| formula | symmetry | case | functional | thermopower at 600 K for electron doping of 10²⁰ cm⁻³ within the constant scattering time approximation [μV/K] | S (p-type, 10²⁰ cm⁻³, 600 K, constant τ) [μV/K] |
|---|---|---|---|---|---|
| tetragonal SrNdON | P4/mmm, #123 | temperature: 600, doping: 20 | a constant relaxation time in r2SCAN with spin-orbit coupling | -145 | 194 |